- Sn4MgCd3O8, nanosheet: r2SCAN (remark: doubtful) valence band maximum below the vacuum level 5.64 eV